DFT (PBEsol) gives HfNbO4 (I-4m2, No. 119) a DOS within ~0.2 eV of EF of 0.742 states/eV per atom.
DFT (PBEsol) predicts that Mn3CuZn4 (Cmmm, No. 65) ([010]–[001] shear strain: +1.2%) has a DOS within ~0.2 eV of EF of 0.661 states/eV per atom, a spin polarization P close to the Fermi level of -47.01 %, a maximum spin magnetic moment on a single atom of 2.725 Bohr magnetons, an energy difference ΔE with respect to the unstrained lattice of 0.352 meV per atom and a shear stress τ of 0.812 GPa.
DFT (PBEsol) gives PtB (Pnma, No. 62) (keeping the CoB lattice) a DOS within ~0.2 eV of EF of 0.214 states/eV per atom.
r2SCAN meta-GGA predicts that Hf5Al2C3 (R-3m) has a DOS within ~0.2 eV of EF of 0.238 states/eV per atom.
DFT (PBEsol) predicts that Pb3GeSn2 (Imm2) (+4.5% biaxial strain in the (010) plane, other dimensions held) has a DOS within ~0.2 eV of EF of 0.250 states/eV per atom, an energy difference ΔE with respect to the unstrained lattice of 33.96 meV per atom and a mean in-plane stress σ∥ (positive = tensile) of 3.153 GPa.
r2SCAN meta-GGA gives ordered Pd2Ge0.5Sn0.5 (P-6m2, No. 187) a DOS within ~0.2 eV of EF of 0.426 states/eV per atom.
optB88-vdW gives OsIrTe4 (P2/m, No. 10) a DOS within ~0.2 eV of EF of 0.879 states/eV per atom.
DFT (PBE) gives MnNiB2P2 (P1, No. 1) (keeping the MnIrB2P2 lattice) a DOS within ~0.2 eV of EF of 0.346 states/eV per atom, a spin polarization P close to the Fermi level of -42.46 % and a maximum spin magnetic moment on a single atom of 3.035 Bohr magnetons.
DFT (PBEsol) gives Pt3PdSi4 (Pm, No. 6) ([001]–[100] shear strain: +3.6%) a DOS within ~0.2 eV of EF of 0.235 states/eV per atom, an energy difference ΔE with respect to the unstrained lattice of 6.030 meV per atom and a shear stress τ of 3.608 GPa.
LDA (VWN) predicts that Ru2CuNi (Pmmm, No. 47) (under biaxial strain of -1.5% in the (001) plane) has a DOS within ~0.2 eV of EF of 1.124 states/eV per atom and a Fermi velocity averaged over the Fermi surface of 3.391 10⁵ m/s.
DFT (PBE) predicts that rock-salt AlSb (Fm-3m, No. 225) has a DOS within ~0.2 eV of EF of 0.570 states/eV per atom and a Fermi velocity averaged over the Fermi surface of 8.894 10⁵ m/s.
DFT (PBE) gives La2TiFeO6 (R-3, No. 148) a DOS within ~0.2 eV of EF of 0.310 states/eV per atom, a spin polarization P close to the Fermi level of -100 % and a maximum spin magnetic moment on a single atom of 3.374 Bohr magnetons.